DFT results

BaTiO3 (space group Pm-3m), on the lattice of BaTaO3 by PET-MAD-S 1.6 (machine-learned potential) => incompressibility 130 GPa; vs measured: unstrained BaTiO3 (cubic perovskite, Pm-3m): bulk modulus = 200 GPa